[PBEsol (partly with r2SCAN force constants) + T-matrix and Boltzmann transport] 4H-CSi (space group P6_3mc, hexagonal), Cd incorporated on the Si sublattice, 4H, hexagonal silicon site, -2 charge state, defect density 1e20 cm⁻³, electron-phonon scattering neglected (remark: the same calculation in r2SCAN missed its lab check on dopants that give free carriers; the defect's scattering is probably a little low; from a small supercell, whose images affect the defect strongly): mean phonon-defect scattering rate (2 THz) = 1.6 ns⁻¹, mean phonon-defect scattering rate (3 THz) = 30 ns⁻¹, mean phonon-defect scattering rate (4 THz) = 690 ns⁻¹, mean phonon-defect scattering rate (6 THz) = 64 ns⁻¹, mean phonon-defect scattering rate (8 THz) = 81 ns⁻¹, mean phonon-defect scattering rate (12 THz) = 91 ns⁻¹